Computed values

With r²SCAN, we obtain for Ag6O2ClBr in Cmmm, #65 (remark: doubtful) a min. optical phonon freq. at Γ (imag. as negative) of -54.15 cm^-1.

With r²SCAN, we obtain for α′-Ag3In in Pm-3m, #221 (+1.2% uniaxial strain along [111]) an electronic DOS in a window of about ±0.2 eV centered on the Fermi energy of 0.286 states/eV per atom, a Fermi-surface average of v_F of 12.98 10⁵ m/s, a ΔE vs. the undeformed cell of 0.914 meV atom⁻¹ and a tension-positive uniaxial stress of 1.283 GPa.

Calculations on CoRuNi2 in Pmm2, #25 (P4mm order) with GGA-PBEsol yield a theoretical VBM–CBM gap of 0.00 eV.

With GGA-PBEsol, we obtain for CoNiFe6 in Cmmm, #65 (+4.5% shear strain between [010] and [100]) an electronic DOS in a window of about ±0.2 eV centered on the Fermi energy of 0.992 states/eV per atom, a spin polarisation near the Fermi level of -7.14 %, a maximum local spin moment of 2.441 μ_B, a ΔE vs. the undeformed cell of 9.528 meV atom⁻¹ and a shearing stress (τ) of 6.368 GPa.